Simulation summary

NiAl (nickel monoaluminide) (Pm3̄m), freestanding (111) thin film (t = 0.74 nm), thickness 9 atomic layers, two Al-terminated surfaces, plus an ordered top-side O adlayer, areal density 7.1 at./nm²; PBEsol on rescaled r²SCAN geometries (remark: not checked against measurements); E_ads per O atom (vs. ½ O₂, negative = exothermic, ZPE excluded) -3.01 eV
Ir (Fm-3m), free-standing 1.09 nm thick (110) film, 8 atomic layers, with 9.5 O atoms/nm² adsorbed in an ordered layer on the top face; r²SCAN (remark: not checked against measurements; for the clean film: magnetic here, unlike the bulk, perhaps spuriously); E_ads per O atom (vs. ½ O₂, negative = exothermic, ZPE excluded) -1.91 eV
CoSi₂ (cobalt disilicide) (Fm3̄m), freestanding (111) thin film (t = 3.07 nm), 30 atomic layers, Si termination top and bottom, bulk-truncated d12(Si–Co) = 0.77 Å, ordered O adatoms (8.2 nm⁻²) on the top face only; r²SCAN (remark: not checked against measurements); E_ads per O atom (vs. ½ O₂, negative = exothermic, ZPE excluded) -2.56 eV
MoSi2 (I4/mmm), free-standing 0.78 nm thick (001) film, 6 atomic layers, both faces Si-terminated and cut 1.29 Å above the next Mo layer, with 9.7 O atoms/nm² adsorbed in an ordered layer on the top face; r²SCAN (remark: not checked against measurements; partly reconstructed from the ideal cut); E_ads per O atom (vs. ½ O₂, negative = exothermic, ZPE excluded) -3.10 eV
Cu (copper) (Fm3̄m), freestanding (100) thin film (t = 0.72 nm), thickness: 4 atomic layers, adsorbate: O (ordered, top side only), coverage: 7.8 atoms/nm²; RPBE on rescaled r²SCAN geometries (remark: not checked against measurements); E_ads per O atom (vs. ½ O₂, negative = exothermic, ZPE excluded) -1.54 eV
WSi₂ (tungsten silicide) (I4/mmm), freestanding (110) thin film (t = 0.68 nm), thickness: 3 atomic layers, adsorbate: O (ordered, top side only), coverage: 5.6 atoms/nm²; PBEsol on rescaled r²SCAN geometries (remark: not checked against measurements); E_ads per O atom (vs. ½ O₂, negative = exothermic, ZPE excluded) -3.33 eV
NbAs (niobium monoarsenide) (I4₁md), freestanding (001) thin film (t = 1.77 nm), asymmetric slab of 12 atomic layers, ordered O adlayer (8.3 atoms/nm²) on the Nb-terminated top surface; PBEsol on rescaled r²SCAN geometries (remark: not checked against measurements); E_ads per O atom (vs. ½ O₂, negative = exothermic, ZPE excluded) -4.14 eV
Ru (ruthenium metal) (P6₃/mmc), freestanding (0001) thin film (t = 1.07 nm), thickness: 5 atomic layers, adsorbate: O (ordered, top side only), coverage: 7.9 atoms/nm²; PBEsol on rescaled r²SCAN geometries (remark: not checked against measurements); E_ads per O atom (vs. ½ O₂, negative = exothermic, ZPE excluded) -2.97 eV